First-principles data

the Al-terminated θ-CuAl2(110) / Si-terminated fluorite CoSi2(111) junction (lower crystal first, 4:7 ratio of surface cells, max. strain 1.8%, 9° between close-packed directions of adjacent crystals) was studied in r2SCAN (remark: this method missed its lab check; an idealized interface; a lower structure may exist), where its work of adhesion between CuAl2 (bottom) and CoSi2 (top) equals 1.96 J/m². the CH2C(C)C(CH)CH2* + O* → CH2C(C)C(C)CH2* + OH* step on the (10-15) surface of Ru was studied in harmonic transition-state theory on r2SCAN+rVV10//rev-vdW-DF2 (remark: the same calculation in rev-vdW-DF2 missed its lab check on barriers), where its log10 k_fwd (s⁻¹ per site, unit coverages) at 200 °C equals -2.1, its log10 k_fwd (s⁻¹ per site, unit coverages) at 300 °C equals 0.6, its log10 k_fwd (s⁻¹ per site, unit coverages) at 400 °C equals 2.5 and its log10(k_rev/s⁻¹) at 300 °C, per site at unit coverages equals -0.7. the aqueous cleavage of the Ge-H bond of Ge(SiH3)2F-H (a cluster model of SiGe) by F⁻ (3 further explicit waters, etchant at 1 mol/L, associative path) was studied in PBE0-D3(BJ)/SMD//B3LYP-D4 (remark: this method missed its lab check; the change with temperature is unreliable; ωB97M-V's barriers for Ge and SiGe are far above those from measured etch rates), where its log10 of the pseudo-first-order Eyring rate constant per bond in s⁻¹ at 80 °C and 1 mol/L etchant equals -10.1. Within harmonic transition-state theory on r2SCAN+rVV10//rev-vdW-DF2, the elementary step NH2NH* + * → NHNH* + H* on Mo(111) (remark: the same calculation in rev-vdW-DF2 missed its lab check on barriers) is found to have a base-10 logarithm of the forward reaction rate constant in s⁻¹ at 200 °C of 5.8, a base-10 logarithm of the forward reaction rate constant in s⁻¹ at 300 °C of 7.1, a base-10 logarithm of the forward reaction rate constant in s⁻¹ at 400 °C of 8.0 and a log10(k_rev/s⁻¹) at 300 °C, per site at unit coverages of 3.5. The band of the bend of OH bonded to Si (the 3rd highest in wavenumber of 3 such; 3 modes per cell) at the reacting site after the step O-H* + Hf(OMe)4 → O-Hf(OMe)3* + MeOH on α-cristobalite SiO2(101) with 4.9 single silanols per nm² (1.6 nm² cell) was studied in r2SCAN+rVV10 (remark: such values missed their lab check in r2SCAN+rVV10; the product may have lower forms), where its ν̃_harm of the band's lowest-wavenumber component equals 874 cm⁻¹ and its highest harmonic frequency in the band equals 911 cm⁻¹. Sn on Ga's site with added H near the interface of amorphous SiO2 on amorphous InGaZnO4 (0.2 Å into the amorphous InGaZnO4 from interface 1) was studied in HSE06 (remark: one site in one model; not checked against measurements), where its Eb (positive if bound) vs. interstitial H 6.0 Å into amorphous InGaZnO4, EF at the valence band maximum of amorphous InGaZnO4 equals -0.22 eV, its E_bind (> 0 if bound) relative to interstitial H 6.0 Å into amorphous InGaZnO4, EF at mid-gap (a-InGaZnO4) equals -0.22 eV and its binding energy of H relative to interstitial H at 6.0 Å into the amorphous InGaZnO4, positive for bound, EF at the a-InGaZnO4 CBM equals -0.22 eV. Cl at the Σ5 (310)[001] symmetric tilt grain boundary in fcc Ir (substituting for Ir, 1.07 solute atoms per nm²) was studied in r2SCAN, where its minimum Cl-Ir distance equals 2.40 Å, its QTAIM (Bader) atomic charge of the Cl solute equals -0.35 e and its Δδn (normal expansion, relative to clean GB) equals 0.04 Å. Within r2SCAN, N on O's site in amorphous In-Zn oxide (In:Zn = 1:1) (at an O site originally bonded to Zn at 1.86 Å, Zn at 1.88 Å, In at 2.07 Å) (remark: a learned potential made the glass; not checked against measurements, and a related check on crystals missed; one site in one model) is found to have a reaction energy ΔE for V_O (charge 0) + ½N2 → filled site (charge -1) with EF at the conduction band minimum (negative if favourable) of 1.03 eV and a reaction energy ΔE for V_O (charge +2) + ½N2 → filled site (charge -1) with EF at the conduction band minimum (negative if favourable) of 0.64 eV. Within r2SCAN, an O atom (bonded to 2 Ga and 1 Zn; 2.41 Å from the defect) at interstitial H (charge -1; as H on metal; nearest metals Zn at 1.6 Å, Zn at 1.7 Å, Ga at 2.8 Å, Zn at 3.3 Å and Ga at 3.3 Å) in amorphous mixed oxide of indium, gallium and zinc in the atomic proportions 2:1:2 (remark: not checked against measurements; a learned potential made the glass; usually not the lowest form at this charge; without the cell's charged background, about 0.2 eV higher per unit of positive charge; with the core hole its sign may differ) is found to have an initial-state oxygen 1s core-electron binding energy minus its mean value in the film without defects of -0.46 eV and an initial-state chemical shift of the O 1s XPS binding energy from the same atom's defect-free value of -0.15 eV. Within HSE06, a defect pair of a P vacancy and the H interstitial (V_P–H_i) in zinc-blende indium phosphide (space group No. 216) (lowest-energy configuration for each charge state) is found to have a ΔE^f (q = 0, hydrostatic, ΔV/V0 = -1.5%) of -101 meV, a ΔE^f (q = 0, hydrostatic, ΔV/V0 = +1.5%) of 87 meV, a formation energy relative to the unstrained crystal at -2% biaxial strain in the (001) plane, most stable orientation, defect charge 0 of -426 meV, a formation energy relative to the unstrained crystal at +2% biaxial strain in the (001) plane, most stable orientation, defect charge 0 of -30 meV, a formation energy at -1% strain under [110] uniaxial stress relative to the unstrained crystal, charge state 0, energetically most favourable orientation of -113 meV and a formation energy at +1% strain under [110] uniaxial stress relative to the unstrained crystal, charge state 0, energetically most favourable orientation of -8 meV. O-site Se (Se_O) in α-alumina (total spin moment of 1 μB in the +3 charge state and 0 μB in the +2 charge state, with a metastable structure in the +3 charge state) was studied in HSE06 (remark: one charge is never the lowest (negative U)), where its (2+/3+) charge transition level above the VBM equals 1.19 eV and its (2+/3+) charge transition level below the CBM equals 6.93 eV. Within rev-vdW-DF2, the reaction TaNI* + H* → TaN* + HI* on N-terminated ε-TaN(10-11) (remark: this method missed its lab check; only an estimate, as no saddle converged) is found to have a ΔE‡ from the separately adsorbed reactants of 2.65 eV. Within HSE06-D3(BJ)//r2SCAN+rVV10, the reaction SnH3* → SnH* + H2(g) (elimination from an adsorbed fragment; the group's H leaves with one of its own H atoms) at two bonded surface atoms (Si-SnH3 and Si-H) on otherwise H-passivated Si(110) surface (periodic surface cell, 1.25 nm²) (remark: not checked against measurements; a higher saddle may lie on the way; the surface rearranged as it relaxed) is found to have a barrier height of 1.41 eV and a reverse activation barrier measured from the adsorbed final state of 0.99 eV. gaseous MnS⁻ (septet, anion of: manganese monosulfide) was studied in ωB97M-V//ωB97X-D3(BJ) (remark: the quintet is spin-contaminated, so the true gap may differ much; a ground state's spin is unsure), where its electronic energy at spin multiplicity 5 referenced to multiplicity 7 equals 0.02 eV. Within r2SCAN+rVV10, RuCp2 adsorbed on Ge(100)-(2×1), with one Cl on each dimer atom (0.78 intact molecules per nm²) (remark: the gap nearly closes, so it's sensitive to the cell and method) is found to have a substrate deformation energy E_def,sub of 0.00 eV, an adsorbate preparation energy of 0.01 eV, an adsorbate-surface interaction energy E_int at the adsorbed geometry of -0.59 eV and a dispersion component of the adsorption energy from the nonlocal correlation functional of -0.39 eV. The reaction WCl4* → WCl3* + Cl* (further dissociation; following WCl5 → WCl4* + Cl*; the grafted W is bonded to four W of the surface) on pristine W(110) surface (periodic surface cell, 1.13 nm²) was studied in RPBE//r2SCAN+rVV10 (remark: not checked against measurements; other bonds change too), where its reaction energy, E(products) − E(reactants) equals -1.57 eV. An inhibitor layer of (dimethylamino)trimethylsilane (bound by SiMe3(NMe2) → SiC5H14N* + ½ H2) on clean copper (100) surface (simulation cell cross-section 1.01 nm²) was studied in optB88-vdW//r2SCAN+rVV10 (remark: r2SCAN+rVV10 missed its lab check on layers' densities and losses; its electronic state is in doubt; the full layer is unfavourable at 200 °C and 100 Pa), where its reaction energy per added molecule from 2 to 3 per nm² equals 1.08 eV. Si-site Pb (Pb_Si) in zinc-blende Ge0.5Si0.5 (ordered structure, neutral charge state, defect concentration 1×10²⁰ cm⁻³) was studied in r2SCAN + T-matrix and Boltzmann transport (remark: this method missed its lab check; the real, disordered material conducts heat much less well), where its κ_lat at room temperature with the defects modeled as pure mass disorder equals 39.9 W/mK and its κL (300 K, defect IFC perturbation only) equals 86.9 W/mK. Within HSE06, interstitial W in bixbyite In2O3 (space group Ia-3) (remark: a lower state may be missing; spin-orbit coupling matters here, and is left out; a less sure level; may be too deep; less sure for a partly filled d or f shell; the host's gap may be too narrow; this method missed its lab check) is found to have a (3+/4+) charge transition level above the VBM of 2.30 eV and a (3+/4+) charge transition level below the CBM of 0.31 eV. oxygen vacancy (V_O) in amorphous indium gallium oxide with In:Ga = 1:5 (simulation cell of 180 atoms, sample ID 3) was studied in r2SCAN (remark: a learned potential made the glass; not checked against measurements), where its site-averaged energy over all O sites above the lowest-energy form found, q = +2, locally relaxed equals 1.89 eV and its width (σ) of the energy distribution over all O sites, q = +2, each only locally relaxed equals 0.73 eV. an O vacancy in an O-enriched stack of monoclinic HfO2(010) between Mo(110) electrodes, 5.6 extra O per nm² (d = 1.7 Å from the electrode's outermost plane, interface 2, 2 Hf + 2 Mo coordination, 9.4×10¹³ cm^-2) was studied in HSE06 (remark: one site in one model; only its sign was checked against measurements), where its electron injection barrier shift (positive = EWF increase) equals -0.07 eV. a two-atom system of uncharged Te and La in free space (different orbitals for different spins, lowest state found) was studied in scalar-relativistic r2SCAN, where its ⟨S^2⟩ at 0.35 Å separation equals 3.76, its ⟨S^2⟩ at 0.4 Å separation equals 0.75, its ⟨S^2⟩ at 0.45 Å separation equals 0.75, its ⟨S^2⟩ at 0.5 Å separation equals 0.76, its ⟨S^2⟩ at 0.6 Å separation equals 3.76 and its ⟨S^2⟩ at 0.7 Å separation equals 0.75. Within rev-vdW-DF2, BBB* on Al/Ni-terminated NiAl(110) (remark: this method missed its lab check) is found to have a ΔE_form (ref. BH3(g) and H2(g)) of -1.22 eV. a two-atom system of uncharged Ar and Fe in free space (lowest state identified, atoms colliding head-on, vs. initial relative kinetic energy) was studied in scalar-relativistic r2SCAN (remark: not checked against measurements), where its apsis of the collision at 1000 eV equals 0.4835 Å and its apsis of the collision at 3000 eV equals 0.3241 Å.